amorphous Al$_2$O$_3$ with 7.2 OH/nm², reaction O-H* + MoO2Cl2 → O-MoO2Cl* + HCl at a full inhibitor layer of 1-octanethiol (bound by OctSH + OH* → C8H17S* + H2O; 4.5 per nm²), 1.11 nm² periodic slab, gas held at 10 Pa; transition-state theory on rev-vdW-DF2//r2SCAN+rVV10 (remark: not checked against measurements; an unconfirmed saddle; one patch of a glass that a learned potential made; the slab has a lower form; with estimated vibrations); log10 of the forward rate constant from the adsorbed state (s⁻¹) at 400 °C -1.0
amorphous SiO$_2$ with 4.1 OH/nm², reaction [C2H3O2]* + Ru(tmm)(CO)3 → [C2H3O2]Ru(tmm)(CO)2* + CO (Ru(tmm)(CO)3 = tricarbonyl(trimethylenemethane)ruthenium) at a full inhibitor layer of acetic acid (bound by AcOH + OH* → C2H3O2* + H2O; 3.4 per nm²), less one molecule per cell,, 1.45 nm² periodic slab, gas held at 10 Pa; transition-state theory on rev-vdW-DF2//r2SCAN+rVV10 (remark: not checked against measurements; an unconfirmed saddle; one patch of a glass that a learned potential made; the slab has a lower form; with estimated vibrations); log10 of the forward rate constant from the adsorbed state (s⁻¹) at 250 °C -5.1